SnGeO4 in Cmmm; r2SCAN+rVV10; electron DOS mass 0.23 m_e; density of states effective mass of holes m$_{dh}$ 1.43 m_e; closest approach in energy of the next band to the lowest conduction band in the vicinity of the CBM 4.49 eV; lightest principal electron mass 0.20 m_e; heaviest principal electron mass 0.27 m_e; energy of the lowest opposite-spin conduction state above the conduction band minimum 0.00 eV
lutetium indium oxide (LuInO$_3$) in P6$_3$cm; r²SCAN; electron DOS mass 0.35 m_e; density of states effective mass of holes m$_{dh}$ 8.73 m_e; closest approach in energy of the next band to the lowest conduction band in the vicinity of the CBM 1.02 eV; lightest principal electron mass 0.36 m_e; heaviest principal electron mass 0.37 m_e; energy of the lowest opposite-spin conduction state above the conduction band minimum 0.00 eV
NbKOI$_4$ in C2; a calculation of effective masses (r2SCAN on HSE06's structure, without spin-orbit coupling); electron DOS mass 2.35 m_e; density of states effective mass of holes m$_{dh}$ 3.83 m_e; average hole effective mass 1.35 m_e; closest approach in energy of the next band to the lowest conduction band in the vicinity of the CBM 1.24 eV; lightest principal electron mass 0.72 m_e; heaviest principal electron mass 7.80 m_e
Sn3WO6 in P63; r2SCAN+rVV10; electron DOS mass 5.91 m_e; density of states effective mass of holes m$_{dh}$ 6.56 m_e; closest approach in energy of the next band to the lowest conduction band in the vicinity of the CBM 0.00 eV; lightest principal electron mass 0.97 m_e; heaviest principal electron mass 2.51 m_e; energy of the lowest opposite-spin conduction state above the conduction band minimum 0.00 eV
barium strontium niobium oxide (BaSr$_2$Nb$_2$O$_8$) in R$\bar{3}$m; a calculation of effective masses (r2SCAN on HSE06's structure, without spin-orbit coupling); electron DOS mass 0.48 m_e; density of states effective mass of holes m$_{dh}$ 4.39 m_e; average hole effective mass 2.14 m_e; closest approach in energy of the next band to the lowest conduction band in the vicinity of the CBM 0.35 eV; lightest principal electron mass 0.41 m_e; heaviest principal electron mass 0.70 m_e
perovskite SnSrO$_3$ in Pnma; r²SCAN; electron DOS mass 0.36 m_e; density of states effective mass of holes m$_{dh}$ 3.74 m_e; closest approach in energy of the next band to the lowest conduction band in the vicinity of the CBM 2.88 eV; lightest principal electron mass 0.33 m_e; heaviest principal electron mass 0.40 m_e; energy of the lowest opposite-spin conduction state above the conduction band minimum 0.00 eV
BaSr$_2$P$_2$O$_8$ in R$\bar{3}$m; a calculation of effective masses (r2SCAN on HSE06's structure, without spin-orbit coupling); electron DOS mass 1.55 m_e; density of states effective mass of holes m$_{dh}$ 8.39 m_e; average hole effective mass 4.51 m_e; closest approach in energy of the next band to the lowest conduction band in the vicinity of the CBM 0.00 eV; lightest principal electron mass 0.86 m_e; heaviest principal electron mass 1.29 m_e
lead chromium oxide (Pb$_2$CrO$_5$) in C2/m; r²SCAN; electron DOS mass 2.29 m_e; density of states effective mass of holes m$_{dh}$ 4.13 m_e; closest approach in energy of the next band to the lowest conduction band in the vicinity of the CBM 0.01 eV; lightest principal electron mass 1.36 m_e; heaviest principal electron mass 3.90 m_e; energy of the lowest opposite-spin conduction state above the conduction band minimum 0.00 eV
Ca$_3$BN$_3$ in P4/mmm; r2SCAN+rVV10; electron DOS mass 0.41 m_e; density of states effective mass of holes m$_{dh}$ 2.81 m_e; closest approach in energy of the next band to the lowest conduction band in the vicinity of the CBM 0.82 eV; lightest principal electron mass 0.30 m_e; heaviest principal electron mass 0.51 m_e; energy of the lowest opposite-spin conduction state above the conduction band minimum 0.00 eV
gallium aluminum phosphide (GaAlP$_2$) in P$\bar{4}$m2; a calculation of effective masses (r2SCAN on HSE06's structure, without spin-orbit coupling); electron DOS mass 1.12 m_e; density of states effective mass of holes m$_{dh}$ 1.41 m_e; average hole effective mass 0.51 m_e; closest approach in energy of the next band to the lowest conduction band in the vicinity of the CBM 0.00 eV; lightest principal electron mass 0.41 m_e; heaviest principal electron mass 0.62 m_e
indium aluminum nitride (In$_2$AlN$_3$) in Cmc2$_1$; a calculation of effective masses (r2SCAN on HSE06's structure, without spin-orbit coupling); electron DOS mass 0.16 m_e; density of states effective mass of holes m$_{dh}$ 2.50 m_e; average hole effective mass 1.83 m_e; closest approach in energy of the next band to the lowest conduction band in the vicinity of the CBM 2.66 eV; lightest principal electron mass 0.16 m_e; heaviest principal electron mass 0.17 m_e
Cd$_5$Te$_4$Se in P3m1; r2SCAN+rVV10, without spin-orbit coupling, at 300 K; electron DOS mass 0.13 m_e; density of states effective mass of holes m$_{dh}$ 1.27 m_e
monoclinic Ga$_2$S$_3$ in Cc; a calculation of effective masses (r2SCAN on HSE06's structure, without spin-orbit coupling); electron DOS mass 0.30 m_e; density of states effective mass of holes m$_{dh}$ 3.29 m_e; average hole effective mass 1.55 m_e; closest approach in energy of the next band to the lowest conduction band in the vicinity of the CBM 0.47 eV; lightest principal electron mass 0.23 m_e; heaviest principal electron mass 0.37 m_e
calcium beryllium nitride (Ca$_2$BeN$_2$) in P2$_1$/c; r²SCAN; electron DOS mass 1.19 m_e; density of states effective mass of holes m$_{dh}$ 1.19 m_e; closest approach in energy of the next band to the lowest conduction band in the vicinity of the CBM 0.13 eV; lightest principal electron mass 0.94 m_e; heaviest principal electron mass 2.30 m_e; energy of the lowest opposite-spin conduction state above the conduction band minimum 0.00 eV
gallium aluminum nitride (Ga$_2$AlN$_3$) in Imm2; a calculation of effective masses (r2SCAN on HSE06's structure, without spin-orbit coupling); electron DOS mass 0.23 m_e; density of states effective mass of holes m$_{dh}$ 2.04 m_e; average hole effective mass 1.03 m_e; closest approach in energy of the next band to the lowest conduction band in the vicinity of the CBM 3.05 eV; lightest principal electron mass 0.23 m_e; heaviest principal electron mass 0.24 m_e
RuAs$_{12}$O$_{20}$ in I23; r²SCAN; electron DOS mass 11.00 m_e; density of states effective mass of holes m$_{dh}$ 5.22 m_e; closest approach in energy of the next band to the lowest conduction band in the vicinity of the CBM 0.00 eV; lightest principal electron mass 5.56 m_e; heaviest principal electron mass 5.56 m_e; energy of the lowest opposite-spin conduction state above the conduction band minimum 0.00 eV
Cl in Cmce; a calculation of effective masses (r2SCAN on HSE06's structure, without spin-orbit coupling); electron DOS mass 5.10 m_e; density of states effective mass of holes m$_{dh}$ 14.47 m_e; average hole effective mass 6.47 m_e; closest approach in energy of the next band to the lowest conduction band in the vicinity of the CBM 0.33 eV; lightest principal electron mass 2.16 m_e; heaviest principal electron mass 11.57 m_e
As$_4$O$_6$ in Fd$\bar{3}$m; a calculation of effective masses (r2SCAN on HSE06's structure, without spin-orbit coupling); electron DOS mass 3.65 m_e; density of states effective mass of holes m$_{dh}$ 28.20 m_e; average hole effective mass 14.46 m_e; closest approach in energy of the next band to the lowest conduction band in the vicinity of the CBM 0.00 eV; lightest principal electron mass 1.98 m_e; heaviest principal electron mass 1.98 m_e
cesium tin iodide (Cs$_3$Sn$_2$I$_7$) in I4/mmm; r2SCAN+rVV10; electron DOS mass 0.75 m_e; density of states effective mass of holes m$_{dh}$ 0.36 m_e; closest approach in energy of the next band to the lowest conduction band in the vicinity of the CBM 0.00 eV; lightest principal electron mass 0.13 m_e; heaviest principal electron mass 12.71 m_e; energy of the lowest opposite-spin conduction state above the conduction band minimum 0.00 eV
Cd$_4$Te$_3$S in R3m; a calculation of effective masses (r2SCAN on HSE06's structure, without spin-orbit coupling); electron DOS mass 0.12 m_e; density of states effective mass of holes m$_{dh}$ 1.51 m_e; average hole effective mass 0.73 m_e; closest approach in energy of the next band to the lowest conduction band in the vicinity of the CBM 1.36 eV; lightest principal electron mass 0.12 m_e; heaviest principal electron mass 0.13 m_e
scandium indium telluride (ScInTe$_3$) in Cmc2$_1$; r2SCAN+rVV10; electron DOS mass 2.21 m_e; density of states effective mass of holes m$_{dh}$ 0.64 m_e; closest approach in energy of the next band to the lowest conduction band in the vicinity of the CBM 0.00 eV; lightest principal electron mass 0.22 m_e; energy of the lowest opposite-spin conduction state above the conduction band minimum 0.00 eV; splitting between the lowest and next conduction bands at the conduction band minimum 0.00 eV
cubic MgSiO$_3$ perovskite; r²SCAN; electron DOS mass 0.46 m_e; density of states effective mass of holes m$_{dh}$ 5.96 m_e; closest approach in energy of the next band to the lowest conduction band in the vicinity of the CBM 2.63 eV; lightest principal electron mass 0.47 m_e; heaviest principal electron mass 0.47 m_e; energy of the lowest opposite-spin conduction state above the conduction band minimum 0.00 eV
Sr$_4$AsI$_5$ in C2/m; a calculation of effective masses (r2SCAN on HSE06's structure, without spin-orbit coupling); electron DOS mass 1.37 m_e; density of states effective mass of holes m$_{dh}$ 2.41 m_e; average hole effective mass 1.29 m_e; closest approach in energy of the next band to the lowest conduction band in the vicinity of the CBM 0.26 eV; lightest principal electron mass 0.47 m_e; heaviest principal electron mass 0.79 m_e
Bi2InO4F in C2/m; a calculation of effective masses (r2SCAN on HSE06's structure, without spin-orbit coupling); electron DOS mass 0.90 m_e; density of states effective mass of holes m$_{dh}$ 3.28 m_e; average hole effective mass 1.89 m_e; closest approach in energy of the next band to the lowest conduction band in the vicinity of the CBM 0.91 eV; lightest principal electron mass 0.38 m_e; heaviest principal electron mass 1.19 m_e